Calculated properties

| Crystal | Symmetry | Functional | Result |
|---|---|---|---|
| ordered Hg0.2Cd0.8Te | R3m | r²SCAN+rVV10 | lattice thermal conductivity in its best direction at 300 K by the Boltzmann equation in r2SCAN 1.53 W/(m K) |
| Al16Os7Hf6 | Fm-3m | r²SCAN | bulk modulus 176 GPa |